Computed values

YSb3Se6 (P21/m) was studied in r2SCAN+rVV10, where its bulk modulus equals 32 GPa.